Calculated properties

## C16H16N4O (space group P-1)
HSE results
calculated least direct gap: 3.17 eV
calculated band gap with spin-orbit coupling: 3.06 eV

## LaAlGe2O7 (space group P21/c, no. 14)
HSE results
calculated least direct gap: 5.65 eV
calculated band gap with spin-orbit coupling: 5.34 eV

## TlBiCu2Cl6 (space group R-3, no. 148)
HSE results
calculated least direct gap: 3.42 eV
calculated band gap with spin-orbit coupling: 2.34 eV
calculated least direct gap with spin-orbit coupling: 2.45 eV

## LaPtI (space group P-3m1)
r2SCAN+rVV10 results
calculated least direct gap: 1.36 eV
calculated band gap with spin-orbit coupling: 1.13 eV

## YCuS2 (space group P2/m, no. 10)
HSE results
calculated least direct gap: 2.48 eV
calculated band gap with spin-orbit coupling: 2.11 eV

## MgIrO4 (space group P21/c, no. 14)
HSE results
calculated least direct gap: 0.85 eV

## ScSBr (space group Pmmn, no. 59)
HSE results
calculated least direct gap: 3.10 eV
calculated band gap with spin-orbit coupling: 3.03 eV

## Y2MoTe3O12 (space group Pnma, no. 62)
HSE results
calculated least direct gap: 4.09 eV
calculated band gap with spin-orbit coupling: 4.09 eV
calculated least direct gap with spin-orbit coupling: 4.09 eV

## RbPu2Br5 (space group I4/mcm, no. 140)
HSE results
calculated least direct gap: 0.79 eV

## K2NiF4-type Rb2CdCl4
HSE results
calculated least direct gap: 5.07 eV
calculated band gap with spin-orbit coupling: 4.58 eV

## RbLiUBr6 (space group P-31c, no. 163)
HSE results
calculated least direct gap: 3.15 eV

## Li2PdRhF8 (space group Cmmm)
HSE results
calculated least direct gap: 1.97 eV

## C11H19Cl2FeN2PS (space group P-1, no. 2)
HSE results
calculated least direct gap: 3.31 eV

## Ca2CoF6 (space group P21/c, no. 14)
HSE results
calculated least direct gap: 5.06 eV

## Rb3Ac2BiSe6 (space group C2/m, no. 12)
r2SCAN+rVV10 results
calculated least direct gap: 3.22 eV
calculated band gap with spin-orbit coupling: 2.38 eV

## CaMg2WO6 (space group R3, no. 146)
HSE results
calculated least direct gap: 4.95 eV
calculated band gap with spin-orbit coupling: 4.77 eV
calculated least direct gap with spin-orbit coupling: 4.81 eV